With LAK on r2SCAN geometries, we obtain for an O atom (bonded to 2 In, 1 Ga and 1 Zn; 3.99 Å from the defect) at interstitial H (charge -1; as a hydroxyl; nearest metals Zn at 2.2 Å, Zn at 2.4 Å, In at 2.8 Å, Ga at 2.9 Å and Zn at 3.1 Å) in amorphous InGaZnO4 (remark: such values missed their lab check; a learned potential made the glass; metals trap two of the electrons, and in HSE06 such forms are almost never as stable as charge +1; includes a lasting rearrangement of the glass) a ¹⁷O quadrupole coupling constant (C_Q) of -2.76 MHz.